First-principles data

cubic BiNSc3 (Pm-3m) by DFT-r2SCAN -> mean density of states in a window of roughly ±0.2 eV centred on EF 0.795 states/eV per atom, isotropic shear modulus μ (Hill approximation) 50.98 GPa, E_Hill 132.1 GPa, stiffness matrix element C11 171.4 GPa, stiffness matrix element C12 75.49 GPa, stiffness matrix element C44 53.11 GPa
trigonal CdGeTe (P3m1) by MS-PBEl -> mean density of states in a window of roughly ±0.2 eV centred on EF 0.368 states/eV per atom, average Fermi velocity 7.364 10⁵ m/s